fifth transition state in the aqueous oxidation of the In-P bond of In(OH)2(H2O)-PH2 (a cluster model of InP) by H2O2, 3 further explicit waters, etchant at 1 mol/L, multistep oxidation; at this point: 2 H transfers
functional: B3LYP-D4/C-PCM
In(central)–P(leaving) bond length: 2.660 Å
imaginary-mode frequency νi (magnitude): 734 cm⁻¹

gas-phase dissociation SeCl(OiPr) → SeCl + OiPr
functional: B2GP-PLYP-D3(BJ)//ωB97X-D3(BJ)
remark: not checked against measurements
BDE at 0 K: 2.44 eV

YAG (Al₅Y₃O₁₂) (Ia3̄d), La_Al center, Wyckoff 16a site with 6 O neighbours, mean distance 1.92 Å, chemical potentials set to the elemental phases
functional: HSE06
remark: a hybrid suits this metal reservoir poorly; not checked against measurements
formation energy for EF in the middle of the band gap: 1.84 eV
defect charge state q (EF at midgap): 0.00 e
E_form at the VBM (q = +2): 1.21 eV
E_form at the VBM (q = +1): 1.45 eV
E_form at the VBM (q = 0): 1.84 eV

wurtzite GaN, Au_Ga center, minimum-energy configuration at every charge state
functional: r2SCAN
remark: not checked against measurements
minimum principal component of the elastic dipole tensor, charge state -1, Fermi level at the valence band maximum (positive for expansion): 9.4 eV
P2 (principal elastic dipole components ordered P1 ≤ P2 ≤ P3, positive = expansive), q = -1, EF = E_VBM: 11.1 eV
elastic dipole tensor, max. principal value (q = -1, EF at VBM, > 0 for expansion): 11.1 eV

Si(100)-p(2×2) (clean, buckled dimers), Si atom (bonded to 4 I) of intact adsorbed SiI4, adsorbate coverage of 0.85 per nm²
functional: r2SCAN on r2SCAN+rVV10 geometries
remark: at best metastable, as a reacted form is lower; less sure, as electrons probably drifted into a level that the hole pulls down
Bader charge on Si in the core-hole state, including the charge of the hole: 0.34 e
core-hole-induced increase in the adsorbate's Bader electron count (overestimates CT): 0.63

ordered Hf₀.₅Zr₀.₅O₂ (Pc), Si_Hf center, polar orthorhombic phase, Hf and Zr in alternate (001) planes, charge +1, spin 1/2, about C1 symmetry, nucleus: Zr with 7 O at 2.10 to 2.22 Å, 2.14 Å from the atom with the most spin
functional: DD-PBE0 on HSE06 geometries
e²qQ/h (⁹¹Zr): 18.0 MHz
spin-up minus spin-down electron count in the atom's Voronoi cell: -0.008 electrons

gas-phase reaction Al(nPr)Cl2 → AlCl2 + nPr
functional: ωB97M-V//PBE0-D3(BJ)
remark: not checked against measurements
enthalpy of bond dissociation at 298 K: 339.9 kJ mol⁻¹
reaction Gibbs free energy at 298 K and 1 bar: 287 kJ mol⁻¹
reaction Gibbs free energy at 500 K and 1 bar: 249 kJ mol⁻¹
reaction Gibbs free energy at 700 K and 1 bar: 211 kJ mol⁻¹

outward diffusion of H at the Ir(111) surface, the most weakly bound atom of an adsorbed layer of 10.3 H atoms/nm² (6 per cell), with the others left on the surface, from its most stable site up to 2.15 Å deep to that on the surface
functional: rev-vdW-DF2
remark: not checked against measurements; metastable, as a structure with another adatom moved lies lower; a lower route may have been missed; the saddle leads to a state with another adatom moved
ZPE-uncorrected overall barrier: 0.03 eV
ΔE_ZPE (transition state minus initial state): -0.02 eV
pre-exponential factor at 300 °C: 8.9e+12 s⁻¹

amorphous InGaZnO4 of low density (5.53 g/cm³), In atom (bonded to 6 O; 3.02 Å from the defect) at interstitial H (charge -1; as a hydroxyl; nearest metals Zn at 2.3 Å, In at 2.6 Å, Zn at 2.9 Å, In at 2.9 Å and Ga at 2.9 Å)
functional: r2SCAN
remark: such values missed their lab check, which had only other elements; a learned potential made the glass; metals trap two of the electrons, and in HSE06 such forms are almost never as stable as charge +1
¹¹⁵In quadrupolar coupling constant C_Q: -252 MHz
electric-field-gradient (EFG) asymmetry η: 0.49

ZrO₂:Li (6.25 cat%) in the monoclinic P21/c phase with compensating V_O on 4.69% of sites, σ = 0, single SQS configuration, Zr₃₀Li₂O₆₁
functional: r2SCAN
remark: not checked against measurements
mean electronic dielectric constant: 4.65

clean TiN(100) surface, ordered monolayer of the thiol C10H5F17S (R-SH → RS* + ½ H2, R = 1H,1H,2H,2H-perfluorodecyl), areal density 3.2 nm⁻², 2-molecule supercell
functional: optB88-vdW on rev-vdW-DF2 geometries
remark: not checked against measurements; noisy by about 0.05 eV
work function of the unfunctionalized surface: 3.19 eV

α-cristobalite SiO2(101) with 4.9 single silanols per nm², C atom (bonded to 3 H and Al; C-Al 1.96 Å) of intact adsorbed AlMe2Cl, coverage 0.61 per nm²
functional: r2SCAN on r2SCAN+rVV10 geometries
Bader effective charge of carbon in the ground state: -0.70 e
Bader charge on C in the core-hole state, including the charge of the hole: -1.40 e
core-hole-induced increase in the adsorbate's Bader electron count (overestimates CT): 0.08

gaseous Hf(OMe)4(CO), name: carbonyltetramethoxohafnium
functional: ωB97M-V//ωB97X-D3(BJ)
O 2p character of the orbital vacated on vertical ionization: 79 %
H 1s character of the orbital vacated on vertical ionization: 14 %
C 2p character of the orbital vacated on vertical ionization: 6 %
hole-orbital RMS radius (vertical ionisation): 2.3 Å

reaction Ta((CH3)3CNH)N* + H* → TaN* + (CH3)3CNH2* on N-terminated ε-TaN(10-11)
functional: r2SCAN+rVV10//rev-vdW-DF2
remark: this method puts whole depositions too far uphill
reaction energy with each species adsorbed separately: 1.16 eV

amorphous Ga2O3, Ga atom (bonded to 4 O at 1.77 to 1.87 Å), defect-free, quenched sample 4
functional: HSE06 on r2SCAN geometries
remark: such values missed their lab check; a learned potential made the glass
⁷¹Ga C_Q: -26.7 MHz

HF-mediated Si–O bond scission in the SiO₂ model cluster Si(OSiH₃)₃-OH in water, 3 extra explicit H2O, [etchant] = 1 M, associative pathway
functional: r2SCAN-D4/SMD//B3LYP-D4
remark: this method missed its lab check
Gibbs energy of activation at 25 °C taken as the largest increase from the reactants or any preceding minimum: 52.5 kJ mol⁻¹
log10 of the pseudo-first-order Eyring rate constant per bond in s⁻¹ at 25 °C and 1 mol/L etchant: 3.6